DFT results

beta-Si3N4 (P63/m), interstitial Ag, charge 0, spin 1/2, about C3h symmetry, nucleus: Ag with 9 N at 2.53 to 2.86 Å and 3 Si at 2.71 Å, part of the defect and with the most spin; hybrid DFT (HSE06) (remark: transition-metal guests' couplings missed their lab check; the orbital term is left out, and may be large); b(¹⁰⁷Ag) (A∥ = a + 2b) -1.54 MHz
N2H4 adsorbed on Ru(0001) precovered with 1.3 dmbd per nm², 1.59 nm² cell, dmbd: 2,3-dimethylbutadiene; rev-vdW-DF2; q<sub>ads</sub> (Bader) 0.14 e; adsorption-induced work function change -0.57 eV; upper end of the adsorbate's harmonic vibrational spectrum 3342 1/cm
orthorhombic Hf<sub>0.5</sub>Zr<sub>0.5</sub>O<sub>2</sub> capacitor with W(001) electrodes and 6.0 excess oxygen atoms per nm², Zr atom (bonded to 6 O at 2.07 to 2.19 Å and 1 F at 2.10 Å; bonded to the added F; 2.9 Å into the orthorhombic Hf0.5Zr0.5O2 from the electrode's outer plane that the polarization points towards) at interstitial F (2.5 Å into the orthorhombic Hf0.5Zr0.5O2 from the electrode's outer plane that the polarization points towards) in a stack; r2SCAN ΔSCF (remark: atoms' shifts narrowly missed their lab check; one small model of the interface; the stack has a lower, rebuilt form; includes a wider rearrangement of the stack; a final state screened by an electron from the metal, up to 1 eV under the poorly screened one; the oxide's binding energies are probably too high); Zr 3d BE shift vs. ZrF<sub>4</sub>(g) (solid from E<sub>F</sub>, gas from E<sub>vac</sub>) -9.32 eV
H–Si(100)(2×1) with one Si–H bond per dimer atom, band of the C-N stretch of N bonded to C and Mo (mixed with the Mo-N stretch of N bonded to C and Mo; the 3rd highest in wavenumber of 3 such; 2 modes per cell) at the reacting site after the step Si-H* + Mo(NtBu)2(NMe2)2 → Si-Mo(NtBu)2(NMe2)* + HNMe2, 1.2 nm² supercell; DFT (PBEsol) (remark: the product may have lower forms); intensity-weighted centroid of the harmonic frequencies 584 1/cm
amorphous In-Zn-O with In:Zn = 1:5, Zn atom (bonded to 4 O; 3.30 Å from the defect) at interstitial H (charge +1; as a hydroxyl; nearest metals Zn at 2.3 Å, Zn at 2.4 Å, Zn at 2.8 Å, Zn at 2.8 Å and Zn at 2.8 Å); HSE06 on r2SCAN geometries (remark: such values missed their lab check; a learned potential made the glass); ⁶⁷Zn quadrupole coupling constant (C_Q) 27.2 MHz
parallel bilayer of boron phosphide sliding from Ab Bc to Ab Ca stacking, atomic planes listed from the bottom, A/B/C for anions and a/b/c for cations; optB86b-vdW (remark: the same calculation in r2SCAN+rVV10 missed its lab check); domain wall (DW) width (shear type, Frenkel-Kontorova estimate) 4.88 nm
parallel-oriented MoS<sub>2</sub> bilayer during a lateral shift of its top layer from AbA BcB to AbA CaC stacking, strain: -2% biaxial, stacking order: bottom → top, anions: uppercase; optB86b-vdW (remark: not checked against measurements; this method probably binds layers somewhat too strongly); interlayer binding energy per unit area 25.30 meV/Å^2; sliding barrier ΔE 14.10 meV per unit cell; interlayer sliding barrier per unit area 1.696 meV/Å^2
cubic Cu-Be compound CuBe (Pm-3m), under uniaxial tension along [111], all other stress components relaxed; DFT (r2SCAN); volume change at 1% tensile strain 0.7 %; volume change at 2.5% tensile strain 1.7 %; volume change at 5% tensile strain 3.3 %; volume change at 7.5% tensile strain 4.9 %; volume change at 10% tensile strain 6.3 %